Task: estimate the GGA-PBE result for SnIn3Au4 (No. 25).
Answer: length of lattice vector a 3.817 Å, b lattice parameter 4.309 Å and unit-cell edge length c 10.76 Å

Q: What does HSE give for Se substituting for S in ZrSiS (P4/nmm) (1 in 8)?
A: The calculated E_gap (HOMO-LUMO) is 0.000 eV.

Q: What does r²SCAN give for the (111) cuprite-type Ag2O surface (film 8.1 angstroms in thickness)?
A: The E_vac − E_VBM is 5.16 eV.

Q: What does HSE06@PBE give for a sheet of AlAuSe2 (No. 31) (2-layer)?
A: The E_vac − E_VBM is 5.22 eV.

Q: What does r²SCAN give for a Cu_Mn center (site 1 of 2) in tetragonal spinel Mn3O4 (1 out of 12) (remark: not the ground state; doubtful: it includes the strain energy of another functional's geometry)?
A: The substitution energy E_sub is 2.56 eV.

Task: estimate the PET-MAD-S 1.6 (machine-learned potential) result for the (010) ordered Ga0.5Al0.5N surface (No. 26) (film 10.9 angstroms in thickness).
Answer: specific surface energy 1.90 J m-2

Task: estimate the GGA-PBEsol result for a (0001) film of Te (about 8 Å thick, with Se for the outermost Te) (remark: doubtful).
Answer: average distance from each atom to its closest neighbor 2.523 Å and distance from a substituted site to the nearest host atom in the film 2.523 Å

Task: estimate the r²SCAN result for a Ba_i^0 center in Ba3P4 (No. 9) (28-atom simulation cell, P-rich chemical potentials).
Answer: formation energy 4.15 eV

Q: What does r²SCAN give for the (11-20) ordered Hf0.5Zr0.5Se2 surface (No. 166) (film 9.9 angstroms in thickness)?
A: The E_vac − E_VBM is 4.88 eV.

Task: estimate the LDA result for YScAl2N4 (Pmm2).
Answer: direction-averaged hole mass mh (harmonic mean) 0.429 m₀

Q: What does GGA-PBE give for the (100) surface of InBi (P4/nmm) (7.3 Å film) (remark: doubtful)?
A: The density of states within about 0.2 eV of the Fermi energy is 0.510 states/eV per atom.

Q: What does GGA-PBE give for ordered In0.5Ga0.5Sb (No. 160) (remark: doubtful)?
A: The density of states within about 0.4 eV of the Fermi energy is 0.051 states/eV per atom.

Q: What does LDA give for the (10-10) surface of Mg2ZnO3 (P-3m1) (7.7 Å film)?
A: The specific surface energy is 2.97 J m-2.

Q: What does LDA give for a V_N^0 center in Ti3CN2 (No. 164) (24-atom supercell, referenced to the pure elements) (remark: doubtful: it includes the strain energy of another functional's geometry)?
A: The formation energy is 3.53 eV.

Task: estimate the GGA-PBE result for a neutral Mg vacancy (site 2 of 4) in Mg4STe3 (P3m1) (32-atom cell).
Answer: maximum change in position of a host atom 0.150 Å

Task: estimate the GGA-PBEsol result for the (110) PtPdSrAs2 surface (No. 129) (film 6.6 angstroms in thickness).
Answer: density of states within about 0.2 eV of the Fermi energy 0.673 states/eV per atom